First-principles data

When CsK4CuO2S in P4/mmm (on the lattice of RbK4CuO2S) is calculated with PBEsol+U, the computed direct band gap is 1.786 eV.
We ran HSE06 on Mg2LiInS4 in I-42m and found that its computed direct band gap is 3.840 eV.
When CsRb2NbSe3Te in Cm (+2% uniaxial strain along [010]) is calculated with MS0, the computed direct band gap is 2.160 eV.
When CoSrO6I in P312, #149 is calculated with DD-RSH-CAM, the computed direct band gap is 7.043 eV.
When CdZn2SeTeS in Cm is calculated with DD-RSH-CAM, the computed direct band gap is 1.852 eV.
In experiments on Cu2CdSnSe4 (I-42m), the band gap is 0.96 eV (tetragonal). When stannite Cu2CdSnSe4 in I-42m is calculated with HSE12, the computed direct band gap is 0.949 eV.
When CdGaSbTe in R3m is calculated with evGW0@r²SCAN, the computed direct band gap is 0.830 eV.
When ZnCdS2 in P3m1, #156 (biaxial ε_∥ = +2%, (0001) plane) is calculated with DD-PBE0, the computed direct band gap is 2.518 eV.